Computed values

r2SCAN+rVV10 run on CsTmCdTe3 [Cmcm], at 300 K finished: a-axis phonon thermal conductivity κph = 1.6 W m⁻¹ K⁻¹, κ_lat (b axis) = 0.47 W m⁻¹ K⁻¹, LTC along the c-axis = 1.2 W m⁻¹ K⁻¹
r²SCAN run on Ba3MgTaNbO9 [P3m1], at 300 K finished: a-axis phonon thermal conductivity κph = 5.3 W m⁻¹ K⁻¹, κ_lat (b axis) = 5.3 W m⁻¹ K⁻¹, LTC along the c-axis = 4.7 W m⁻¹ K⁻¹